At the r²SCAN+rVV10 shifted to the HSE06 gap level, PbIn2Br4 (space group C2/m) shows a long-wavelength refractive index of 2.49, an electronic dielectric constant of 6.21, a RI at 589 nm of 2.73, a static electronic birefringence of 0.330, a 589 nm birefringence of 0.402 and a direct absorption edge (α = 1 μm⁻¹) of 1.47 eV.
At the HSE06 level, Fr2Ni3S4 (space group Fmmm) shows a calculated Eg of 2.4 eV.
At the r²SCAN+rVV10 level, rhombohedral HfBaAs2 (space group R-3m) shows a Hf–As nearest-neighbor distance of 2.76 Å and a Ba–As nearest-neighbor distance of 3.23 Å.
According to r²SCAN+U, monoclinic LiMn3P3O12 (space group C2/c) has a Vzz at the Li nucleus of 0.21 ×10²¹ V/m², a (Vxx − Vyy)/Vzz at the Li site of 0.58, an absolute value of eQV_zz/h at the lithium nucleus of 0.208 MHz and a highest nuclear quadrupole resonance frequency of lithium of 0.110 MHz.
According to r²SCAN, hexagonal AlNiY3S7 (space group P63) has a C11 of 116 GPa, a C12 of 35.9 GPa, a C13 of 47.6 GPa, a C33 of 115 GPa and a C44 of 40.5 GPa.
According to r²SCAN, 6H-ZnS (space group P63mc) has a me* (DOS) of 0.20 mₑ, a CB effective density of states at 300 K of 2.3e+18 cm⁻³, a gap to the next-higher conduction band of 0.76 eV, an effective hole mass of 1.1 mₑ, a hole density-of-states effective mass of 1.8 mₑ and a NV (300 K) of 6.2e+19 cm⁻³. In the lab, ZnS (phase not stated) shows a hole mass of 0.59 m_e.
According to r²SCAN, hexagonal Cr6ScSi6 (space group P6/mmm) has a reflectivity (450 nm) of 45 %, a reflectivity (550 nm) of 49 %, a reflectivity (633 nm) of 49 % and a reflectivity (650 nm) of 49 %.
At the r²SCAN level, tetragonal AlAg2Pd2 (space group I4/mmm) shows a palladium 4d occupation number per atom of 9.4, a mean energy of the filled palladium 4d states measured from the Fermi level of -3.46 eV, a silver 4d occupation number per atom of 9.9, a mean energy of the filled silver 4d states measured from the Fermi level of -4.66 eV, an aluminum 3p occupation number per atom of 2.2 and a mean energy of the filled aluminum 3p states measured from the Fermi level of -4.33 eV.
According to r²SCAN, triclinic RhZr6N (space group P-1) has a maximum ρλ over the transport axes of 30.9 ×10⁻¹⁶ Ω m².
According to r²SCAN, Hf2Co2Ni5 (space group C2/m) has an absolute value of eQV_zz/h at the cobalt nucleus of 18.0 MHz and a highest nuclear quadrupole resonance frequency of cobalt of 3.55 MHz.
According to r²SCAN, tetragonal PdIrNi2 (space group P4/mmm) has an absolute value of eQV_zz/h at the palladium nucleus of 23.2 MHz and a highest nuclear quadrupole resonance frequency of palladium of 6.97 MHz.
According to r²SCAN, Zr6AuGa (space group Pm-3) has a Drude plasma energy ħΩ_p of 3.19 eV, a root mean square (RMS) electron velocity on the Fermi surface of 2.88 ×10⁵ m/s and a ρλ of 15.9 ×10⁻¹⁶ Ω m².